Within DD-PBE0 on HSE06 geometries, Si on Al's site next to Ti on Al's site in wurtzite AlN (P63mc) (charge +1, spin 1/2, about C1 symmetry, nucleus: Al with 4 N at 1.88 to 1.89 Å, 3.14 Å from the atom with the most spin) is found to have a quadrupole coupling eQVzz/h of ²⁷Al of -1.79 MHz and a net spin on the atom (in its Voronoi cell) of 0.003 electrons.

Within DD-PBE0 on HSE06 geometries, the fluorine-yttrium pair (F_O–Y_Al) in corundum (aluminium oxide) (charge 0, spin 1/2, about C1 symmetry, nucleus: Al with 6 O at 1.77 to 2.00 Å, 3.6 Å from the atom with the most spin) (remark: this charge is never the stable one) is found to have a quadrupole coupling eQVzz/h of ²⁷Al of -7.96 MHz and a net spin on the atom (in its Voronoi cell) of 0.006 electrons.